formula; theory; remark; formation energy (against NH3(g) and H2(g)) [eV]
atomic N adsorbed on Ni/Si-terminated NiSi(111); optB88-vdW//rev-vdW-DF2; the same calculation in rev-vdW-DF2 missed its lab check; 0.03